Computed values

We ran DD-RSH-CAM on Ru in an interstitial position in ferroelectric NbLiO<sub>3</sub> in R3c, #161 (remark: a lower state may be missing; less sure for a partly filled d or f shell; an unsure finite-size correction; the carriers may be the host's own; a charge may not be stable; this method missed its lab check) and found that its transition level above valence band (+6/+5) is 0.97 eV and its transition level below conduction band (+6/+5) is 5.32 eV.